DFT results

Task: estimate the SCAN result for Mg₂ZrTiO₆ (P4mm) (remark: doubtful).
Answer: hole conductivity effective mass (directional harmonic mean) 1.971 m_0